* Zn₄LaMg₈ in I4/mmm, neutral point defect Hᵢ, 52 atoms/cell: DFT-HSE06 (remark: doubtful) density of states N(E) averaged over approximately E_F ± 0.4 eV 0.250 states/eV per atom
* A15 Mo3Si in Pm-3n, Bi substituting for Mo, 1 in 24: DFT-r2SCAN density of states N(E) averaged over approximately E_F ± 0.4 eV 0.501 states/eV per atom